| Formula | Functional | Remark | Result |
|---|---|---|---|
| amorphous 64HfO2·36ZrO2 | r2SCAN+rVV10 | a learned potential made the glass | mean Born effective charge (BEC) on hafnium atoms 5.07 e; mean Born effective charge (BEC) on oxygen atoms -2.54 e; mean Born effective charge (BEC) on zirconium atoms 5.15 e |
| a-In13Sb55Se32 | r2SCAN+rVV10 | a learned potential made the glass | constant-volume specific heat (harmonic approximation, 500 K) 0.230 J/(g K); constant-volume specific heat (harmonic approximation, 600 K) 0.231 J/(g K) |